Sc5GeSe5 (C2/m), (100) surface, 17.1 Å film by TM -> mean density of states in a window of roughly ±0.2 eV centred on EF 0.353 states/eV per atom
V-Ru-Ga compound V3Ru2Ga2 (R-3m), (10-11) facet, 7.2 Å film by r2SCAN -> specific surface energy 2.89 J m-2
C3Si2Ta(11-20) surface (P3m1), 5.6 Å film by PET-OMat-S (machine-learned potential) -> specific surface energy 0.57 J m-2
rubidium calcium magnesium antimonide Rb2CaMgSb2 (P-4m2), Rb(Ca)⁰ center, 24-atom cell by DD-RSH-CAM (remark: doubtful: the k-mesh, or the interpolation on it, may be too coarse) -> calculated largest spacing between adjacent energy levels near the Fermi level 1.115 eV
Sc5Al3N8 (P2/m), C substituting for N (site 2 of 4), 1 in 16 by r2SCAN -> lattice parameter along the a axis 6.147 Å, lattice constant b 3.085 Å, unit cell dimension c 8.723 Å, avg. dopant–NN distance (6 neighbors) 2.206 Å, lattice volume change on a per-atom basis 0.836 %
ordered Ta0.5Nb0.5Co2 (Cmc21) by r2SCAN (remark: doubtful) -> energy relative to the composition-weighted average of TaCo2 and NbCo2 in their P63/mmc forms 0.913 meV per atom
ThCr2Si2-type GdIr2Si2 by v2-sregTM (remark: not the ground state) -> mean density of states in a window of roughly ±0.2 eV centred on EF 0.336 states/eV per atom, spin polarisation of the electronic states near the Fermi level 2.36 %, highest spin magnetic moment among all atomic sites 6.824 μ_B
As3BrO6Pb2 (P21/m), Si(As) center (site 1 of 3), 1 in 12 by HSE06 -> calculated largest spacing between adjacent energy levels near the Fermi level 1.701 eV, calculated energy of the lowest unoccupied state relative to the highest occupied state 1.635 eV, M_tot per cell 1 μ_B
strontium lead sulfide Sr4PbS5 (I4/mmm), (100) facet, 6.3 Å film by GAM -> specific surface energy 0.83 J m-2
Sc-Zr-Rh compound Sc5ZrRh4 (P4/mmm), (110) facet, 4.5 Å film by PET-OMat-S (machine-learned potential) -> specific surface energy 1.32 J m-2
Cl4O2PdPt3 (C2/m) by HSE06 -> average electron effective mass 1.44 m₀
GaIn5P2Sb4 (Pmm2), Mg(In) center (site 4 of 5), 1 in 10 by r2SCAN+D3(BJ) (remark: doubtful: it includes the strain energy of another functional's geometry) -> substitution energy E_sub 0.09 eV
TiPt7 (C2/m), Mg substituting for Ti, 1 in 4 by HSE06 -> substitution energy E_sub 1.20 eV
lanthanum aluminum germanide La3Al4Ge2 (C2/m), (010) facet, 8.6 Å film by HISS+SOC (remark: doubtful: it includes the strain energy of another functional's geometry) -> specific surface energy 1.24 J m-2
NO3Y8 (C222) by SevenNet-0 (machine-learned potential) -> aggregate shear-wave velocity VS 2.549 km/s, θD^el 312.8 K
C2N2NbTa3 (P-6m2), V(C)⁰ center, 32-atom cell, from the pure elements by r2SCAN -> formation energy E_f 1.49 eV